{"compound": "Ge3Si2C", "space_group": "Cm", "method": "r2SCAN", "remark": "doubtful: the cell's symmetry or starting geometry may have kept it from a lower structure", "DOS within ~0.4 eV of EF [states/eV per atom]": 0.088}
{"compound": "TlIn2P3", "space_group": "P3m1", "system": "+4.5% uniaxial strain along [1-100]", "method": "PBE+D3(BJ)", "calculated energy gap [eV]": 0.0}
{"compound": "Hg4SeTe3", "space_group": "P-43m", "system": "-1.2% uniaxial strain along [111]", "method": "SevenNet-0+D3(BJ) (machine-learned potential)", "V/N [Å³/atom]": 33}
{"compound": "Ba2ZrSnO6", "space_group": "P4/mmm", "method": "LDA", "remark": "doubtful", "harmonic mean of the directional hole effective masses [m_0]": 1.185}
{"compound": "TlAlSb2", "space_group": "P-4m2", "system": "+1.5% shear strain between [100] and [001]", "method": "PET-OMAD-S (machine-learned potential)", "strain-induced change in total energy [meV/atom]": 0.559, "τ_shear [GPa]": 0.376}
{"compound": "Mo2Co", "space_group": "Fm-3m", "method": "PBEsol", "V/N [Å³/atom]": 15}
{"compound": "Co4Ag3Al7", "space_group": "P3m1", "method": "EAM (force field)", "remark": "doubtful: it relaxed to a cell whose proportions differ from the given one's by over 8%", "incompressibility [GPa]": 99}
{"compound": "Na7MnAs4", "space_group": "P-42m", "system": "at 1 GPa", "method": "PBE", "maximum site-projected spin moment [μB]": 2.703}
{"compound": "VNbC2", "space_group": "P-6m2", "method": "r2SCAN", "calculated energy gap [eV]": 0.0}
{"compound": "AgInO2", "space_group": "P3m1", "method": "LDA", "theoretical density [g/cm³]": 6.858, "nearest-neighbor distance averaged over all atoms [Å]": 2.079, "cell length a [Å]": 3.464, "c lattice constant [Å]": 5.934, "⟨dNN⟩ (In site, 4-fold coordination) [Å]": 2.084}
{"compound": "AgBiPCl", "system": "ultrathin sheet", "method": "PBEsol", "frequency of the lowest Γ-point optical mode (negative values denote imaginary frequencies) [1/cm]": 43.86}
{"compound": "Si2N2O", "space_group": "Cmc21", "system": "+2.4% biaxial strain in the (001) plane, other dimensions held", "method": "GW (G₀W₀@PBEsol)", "calculated energy gap [eV]": 6.7}